{"compound": "gaseous Co(CO)(NO)(N2)", "system": "name: carbonyl(dinitrogen)(nitrosyl)cobalt", "method": "CCSD(T)//ωB97X-D3(BJ)", "remark": "not checked against measurements", "adiabatic ionization energy [eV]": 7.39, "VEA [eV]": 1.01, "adiabatic electron affinity Eea [eV]": 1.51, "E(neutral) − E(anion) at the anion's equilibrium geometry [eV]": 1.65}
{"compound": "tetragonal MoSi₂", "space_group": "I4/mmm, No. 139", "system": "0.2 at.% Mo-rich", "method": "RPBE + transition-state theory with r²SCAN vibrations", "remark": "the same calculation in r2SCAN missed its lab check on diffusion in compounds; may not be converged with the cell's size; a lower path may exist", "Arrhenius activation energy of the basal-plane mass-transport diffusion coefficient of complete formula units (not a tracer coefficient) at 300 °C [eV]": 1.27, "log10 D of whole formula units (D in cm²/s, net transport, not tracer) at 100 °C, perpendicular to the c axis": -21.2, "log10 D of whole formula units (D in cm²/s, net transport, not tracer) at 300 °C, perpendicular to the c axis": -15.0, "log10 D of whole formula units (D in cm²/s, net transport, not tracer) at 400 °C, perpendicular to the c axis": -13.4}